* [WO2(OH)2(H2O)2](aq) + C2H5NO2 ⇌ [WO2(C2H4NO2)(OH)(H2O)](aq) + 2 H2O, ligand, in any protonation state: acetohydroxamate: LC-ωPBE-D3(BJ)/SMD//B3LYP-D4 with no outer waters (remark: not checked against measurements, and ωB97M-V/SMD's mean absolute error on binding constants is 8.1 log units) log10 equilibrium constant (25 °C) 8.3
* the aqueous equilibrium [GeF2(OH)3]⁻ + HF ⇌ [GeF3(OH)2]⁻ + H2O: PBE0-D3(BJ)/SMD//B3LYP-D4 with no outer waters (remark: not checked against measurements, and ωB97M-V/SMD's mean absolute error on binding constants is 8.1 log units) log10 equilibrium constant (25 °C) 5.5
* aqueous-phase ligand exchange between [MoOF3(HF)(H2O)] and HF yielding [MoF5(H2O)] + H2O: r2SCAN-D4/SMD//B3LYP-D4 with no outer waters (remark: not checked against measurements, and ωB97M-V/SMD's mean absolute error on binding constants is 8.1 log units) log10 equilibrium constant (25 °C) -2.3
* formation of [AsO2(HO2)2]⁻ and H2O from [AsO2(HO2)(OH)]⁻ and H2O2 in aqueous media, ligand, in any protonation state: peroxide: r2SCAN-D4/SMD//B3LYP-D4 with 12 explicit outer waters (remark: not checked against measurements, and ωB97M-V/SMD's mean absolute error on binding constants is 1.8 log units) log10 equilibrium constant (25 °C) -2.5